Simulation summary

According to DD-PBE0 on HSE06 geometries, Ge on Al's site next to Si on Al's site in alpha-Al2O3 (R-3c) (charge -1, spin 1/2, about C3 symmetry, nucleus: Al with 6 O at 1.81 to 1.99 Å, 4.09 Å from the atom with the most spin, mean of 3 alike) (remark: this charge is never the stable one) has a ²⁷Al quadrupolar coupling constant of -4.81 MHz and an integrated spin magnetization in the atom's Voronoi volume of 0.001 electrons.

At the DD-PBE0 on HSE06 geometries level, a Zr atom occupying an Al lattice site neighboring a S atom occupying a N lattice site in Al1 N1 (charge +1, spin 1/2, about Cs symmetry, nucleus: Al with 4 N at 1.86 to 1.90 Å, 3.23 Å from the atom with the most spin, mean of 2 alike) (remark: the sign means little, as η is near 1) shows a ²⁷Al quadrupolar coupling constant of -2.93 MHz.